With MACE-MPA-0 (machine-learned potential), we obtain for HgAsP (space group R3m) a lowest optical-branch frequency at the BZ center (negative for an imaginary mode) of 22.66 cm^-1.
Calculations on orthorhombic ordered Zr0.6Ti0.4N (space group Immm) with DFT-HSE06 (remark: doubtful: it includes the strain energy of another functional's geometry) yield a formation energy of -1.8 eV atom⁻¹.
Calculations on monoclinic Ag2GaAl6 intermetallic (space group C2/m) with r2SCAN+SOC yield a mean density of states in a window of roughly ±0.2 eV centred on EF of 0.333 states/eV per atom.
With DFT-r2SCAN, we obtain for monoclinic KAuCl2 (potassium gold chloride) (space group C2/m) (remark: without LO-TO splitting) an ω_max(Γ) of 335 cm^-1.
With DD-PBE0, we obtain for neutral antisite Se on the S sublattice (site 1 of 2) in monoclinic Ge7S2Se2Te3 (space group Cm) (56-site supercell) a calculated largest energy gap near the Fermi level of 0.473 eV and a calculated occupied-unoccupied gap of 0.473 eV.
Calculations on a (100) slab of tetragonal LiSrBi intermetallic (space group P4/nmm) (film thickness 7.2 Å) with DFT-PBEsol yield a mean NN distance of 2.911 Å, a separation of the film's two opposite outermost atomic planes of 7.020 Å and a shortest interatomic contact of 2.644 Å.
Calculations on Hf2PtNiSi2 (space group R3m) with DFT-HSE06 yield a bulk modulus B0 of 168 GPa.
With MACE-MPA-0 (machine-learned potential), we obtain for a (100) slab of monoclinic CoNi4 intermetallic (space group C2/m) (film thickness 3.5 Å) a surface energy of 2.3 J/m^2.
With DFT-r2SCAN, we obtain for Ga substituting for Pt in HfRhPtZn (space group I-4m2) (1 in 8) an energy of substitution of 2.1 eV.
Calculations on orthorhombic CoCu2Pd6 intermetallic (space group Immm) with DFT-PBEsol yield a net magnetic moment μ of 0.4 Bohr magnetons per atom.
Calculations on neutral antisite Ir on the Al sublattice in trigonal Zr3IrCoNiAl3 (space group P3) (27-site supercell) with DFT-PBEsol yield a mean density of states in a window of roughly ±0.4 eV centred on EF of 0.647 states/eV per atom.
With DFT-PBEsol, we obtain for rhombohedral MnPt2Sn4 intermetallic (space group R-3m) a mean density of states in a window of roughly ±0.2 eV centred on EF of 0.384 states/eV per atom, a spin polarization P close to the Fermi level of -15.60 %, a G_VRH of 40.01 GPa, a Hill-averaged Young's modulus of 106.1 GPa, an elastic tensor component C11 of 143.2 GPa and an elastic tensor component C12 of 79.23 GPa.